DFT results

ZrHfS$_3$Te in P3m1, trigonal, +1% biaxial strain parallel to (0001) / rVV10 / mean atomic volume: 25.5 Å³/atom
Ag$_2$AsGaO$_4$ in P$\bar{3}$m1, trigonal / r²SCAN / mean atomic volume: 13.0 Å³/atom